Calculations on SrMg2As2 in P-3m1 with PBEsol yield a fixed-lattice dE_g/dT near 300 K of -0.224 meV/K, an optical dielectric constant ε∞ (PBEsol) of 9.4, a total (electronic + ionic) dielectric constant calculated with PBEsol of 16.3 and a PBEsol mean polar optical phonon energy of 27 meV.

Calculations on half-Heusler LiMgP with PBEsol yield a fixed-lattice dE_g/dT near 300 K of -0.263 meV/K, an optical dielectric constant ε∞ (PBEsol) of 7.5, a total (electronic + ionic) dielectric constant calculated with PBEsol of 12.4 and a PBEsol mean polar optical phonon energy of 49 meV.

With PBEsol, we obtain for Tl3OI in P63/mmc a fixed-lattice dE_g/dT near 300 K of -0.207 meV/K, an optical dielectric constant ε∞ (PBEsol) of 9.3, a total (electronic + ionic) dielectric constant calculated with PBEsol of 29.7 and a PBEsol mean polar optical phonon energy of 18 meV.

With PBEsol, we obtain for K2LiYBi2 in P-4m2 a fixed-lattice dE_g/dT near 300 K of -0.504 meV/K, an optical dielectric constant ε∞ (PBEsol) of 7.9, a total (electronic + ionic) dielectric constant calculated with PBEsol of 12.3 and a PBEsol mean polar optical phonon energy of 15 meV.